HSE06 + spin-orbit coupling gives the Cd0.75Zn0.25Se/Cd0.625Mg0.375S0.6875Se0.125Te0.1875 interface (substrate: InP(001)) a ΔEc (Cd0.625Mg0.375S0.6875Se0.125Te0.1875 relative to Cd0.75Zn0.25Se) of 0.367 eV, a ΔEv (Cd0.75Zn0.25Se relative to Cd0.625Mg0.375S0.6875Se0.125Te0.1875) of 0.0880 eV, a calculated bandgap of Cd0.75Zn0.25Se of 1.51 eV and a calculated bandgap of Cd0.625Mg0.375S0.6875Se0.125Te0.1875 of 1.96 eV.
HSE06 + spin-orbit coupling gives the GaSb/Al0.25Ga0.75As0.125Sb0.875 interface (substrate: GaSb(001)) a ΔEc (Al0.25Ga0.75As0.125Sb0.875 relative to GaSb) of 0.0699 eV, a ΔEv (GaSb relative to Al0.25Ga0.75As0.125Sb0.875) of 0.137 eV, a calculated bandgap of GaSb of 0.589 eV and a calculated bandgap of Al0.25Ga0.75As0.125Sb0.875 of 0.796 eV.
r2SCAN+rVV10 gives Pd(001) on SnO2(100) (rutile structure) a vertical distance across the interface of 1.63 Å.
r2SCAN+rVV10 gives K2PdCl6(111) [Fm-3m] grown on MgF2(110) [P42/mnm] an interface separation energy of 0.305 J/m2, a shortest film–substrate distance of 2.74 Å and an interface dipole potential step ΔV of -0.522 eV.
r2SCAN+rVV10 gives F-43m YNiSb(110) on Fmmm Cs2P3(111), fit 2 an interface separation energy of 0.841 J/m2, a shortest film–substrate distance of 2.13 Å and an interface dipole potential step ΔV of 1.98 eV.
r2SCAN+rVV10 gives Al2O3(11−20) (corundum type) with an Al(111) overlayer a vertical distance across the interface of 1.79 Å.
r2SCAN+rVV10 with HSE06 band edges predicts that CaCd2Sb2(0001) [P-3m1]/Si(111) [Fd-3m] has a ΔEv (CaCd2Sb2 relative to Si) of 0.447 eV and a ΔEc (CaCd2Sb2 relative to Si) of -0.0891 eV.
DFT (r2SCAN) predicts that GdSi on AlP(001) has an interfacial energy of -0.0267 J/m2.